DFT results

free-standing GeO2(110) (α-PbO2-type parent phase, Pbcn, No. 60, thickness of 4 cation layers), Miller indices referred to a 4.3 × 5.3 × 4.8 Å cell, 2 H2O adsorbed per 33 Å² surface cell on each side by r²SCAN+rVV10 (remark: not checked against measurements) => σ_surf along the 4.77 Å cell vector (tension-positive convention) -1.02 N/m, surface stress component perpendicular to the 4.77 Å axis (positive in tension) -0.17 N/m, unsigned shear surface stress along the cell's 4.77 Å side 0.00 N/m